SrTiO3–SrHfO3 perovskite superlattice with (001) orientation, period of 3 and 1 cation planes, no applied stress, Pc, pseudocubic lattice vectors with a ≤ b by LDA (remark: the same calculation in PBEsol on the r2SCAN+rVV10 structure missed its lab check) → optical permittivity along a 5.71, optical permittivity along b 5.71, optical permittivity along c 5.74
wurtzite GaN alloyed with Be and Zr at 16.7% and 16.7% of the cation sites, respectively, σ = 0, Ga32Be8Zr8N48 SQS (one configuration), homogeneous P reversal, wurtzite → h-BN-like → inverted wurtzite by PBEsol (remark: not checked against measurements) → switching barrier 273.7 meV per formula unit, energy of the reversed state relative to the start, with the dopants left in place -0.4 meV per formula unit, spontaneous polarization (half the charge switched along c) 123.0 μC/cm²
bare GaAs(110) surface, Cl atom (bonded to Ga of the surface) of the adsorbed product of the step TiCl4 → TiCl3* + Cl*, θ = 0.74 nm⁻² by r2SCAN+rVV10 (remark: the product may have lower forms) → bond length Cl-Ga (to the surface) 2.19 Å, height above the adsorbate-free surface's top heavy atom 1.5 Å
the reaction SiH3N(CH3)2* → N(CH3)2* + SiH3* on Si-terminated NbSi2(10-12) precovered with 3.9 CH3O per nm², 1.53 nm² cell by RPBE//rev-vdW-DF2 (remark: an adsorbed state may be short-lived; only an estimate, as no saddle converged; further bonds break past the saddle) → activation barrier from the adsorbed reactant 0.32 eV
gaseous As(OH), name: hydroxoarsenic by binary-encounter-Bethe (BEB) theory on Hartree-Fock orbitals with an ωB97M-V threshold (remark: this method missed its lab check) → peak total electron-impact ionization cross section 5.56 Å²
a-In-Ga-O (cation ratio In:Ga = 1:1), In atom (bonded to 5 O; to 4 O without the defect; 3.41 Å from the defect) at an O vacancy (charge +2; the missing O was bonded to 1 In and 2 Ga; nearest metals In at 2.2 Å, Ga at 2.4 Å, Ga at 2.8 Å, In at 2.9 Å and In at 3.4 Å) by LAK on r2SCAN geometries (remark: such values missed their lab check, which had only other elements; a learned potential made the glass; includes a lasting rearrangement of the glass) → quadrupole coupling C_Q of ¹¹⁵In 281 MHz
clean Si(001)-2×1 terminated by a monolayer of As, neutral Bi atom on Si's site, in-plane supercell area 2.36 nm² by RPBE//r2SCAN+rVV10 (remark: r2SCAN+rVV10 missed its lab check) → segregation energy from the ninth atomic layer to the second atomic layer (negative if favourable) -0.78 eV, segregation energy from the ninth atomic layer to the third atomic layer (between the dimer rows) (negative if favourable) -0.32 eV, segregation energy from the ninth atomic layer to the fourth atomic layer (between the dimer rows) (negative if favourable) -0.25 eV, segregation energy from the ninth atomic layer to the fourth atomic layer (under a dimer row) (negative if favourable) 0.27 eV, segregation energy from the ninth atomic layer to the sixth atomic layer (negative if favourable) -0.01 eV
amorphous In-Ga-Zn oxide (In:Ga:Zn = 2:1:2), O atom (bonded to 1 In, 1 Ga and 2 Zn at 1.86 to 2.43 Å), defect-free, quenched sample 7 by r²SCAN (remark: such values missed their lab check; a learned potential made the glass; the sign means little, as η is near 1) → quadrupole coupling C_Q of ¹⁷O 3.16 MHz, field-gradient asymmetry η 0.99